crystal	symmetry	case	functional	remark	formation energy [eV]
LiGaS2	No. 31	neutral vacancy on the sulfur sublattice (next to 3 Ga and 1 Li), pure-element reservoirs, 32-atom supercell	PET-OMat-S (machine-learned potential)	-	2.79
GeSb2Se2Te2	No. 166	neutral germanium-on-selenium antisite defect, pure-element reservoirs, 28-atom supercell	GGA-PBEsol	-	0.86
PtSeTe	P3m1	neutral Se-on-Te antisite, 27-atom cell, from the pure elements	PET-OMat-S (machine-learned potential)	-	0.08
Ga5AlAs6	No. 146	neutral vacancy on the aluminum sublattice, pure-element reservoirs, 48-atom supercell	PET-OMat-S (machine-learned potential)	-	3.13
cubic Cs3AlF6	Fm-3m	neutral Al vacancy, 40-atom cell, from the pure elements	r2SCAN+D4	-	17.87
ordered Ga0.75Al0.25P	No. 25	neutral aluminum-on-gallium antisite defect (site 2 of 2), pure-element reservoirs, 32-atom supercell	GGA-PBE	doubtful: it includes the strain energy of another functional's geometry	-0.45
Al2Cu	No. 164	neutral interstitial carbon atom, 27-atom supercell, Al-rich conditions	MACE-MPA-0 (machine-learned potential)	-	0.88
In2Ga2P3Sb	No. 35	neutral gallium-on-antimony antisite defect, pure-element reservoirs, 32-atom supercell	optB88-vdW	doubtful: it includes the strain energy of another functional's geometry	0.90
Ba4In2S5Te2	No. 127	neutral vacancy on the indium sublattice, pure-element reservoirs, 26-atom supercell	LAK	doubtful: it includes the strain energy of another functional's geometry	4.68
Ba2TiSnO6	No. 225	neutral vacancy on the oxygen sublattice, pure-element reservoirs, 30-atom supercell	SevenNet-0+D3(BJ) (machine-learned potential)	-	3.88
YScAlN3	No. 156	neutral vacancy on the scandium sublattice, pure-element reservoirs, 24-atom supercell	PET-OMat-S+D3(BJ) (machine-learned potential)	-	9.65
Li2O	Fm-3m	neutral O vacancy, 48-atom cell, Li-rich	PBEsol+D3(BJ)	-	1.13
NbReSi	No. 157	neutral vacancy on the silicon sublattice (9-fold site), pure-element reservoirs, 27-atom supercell	LAK	doubtful: it includes the strain energy of another functional's geometry	1.75
Li5VP2O9	No. 140	neutral lithium self-interstitial, pure-element reservoirs, 34-atom supercell	r²SCAN	doubtful: it includes the strain energy of another functional's geometry	-1.01
ZrS2	No. 14	neutral interstitial copper atom, 24-atom supercell, S-rich conditions	SevenNet-0 (machine-learned potential)	-	-0.20
Ag3Cu3AlSn	Pm	neutral Sn vacancy, 32-atom cell, from the pure elements	GGA-PBEsol	doubtful: it includes the strain energy of another functional's geometry	1.64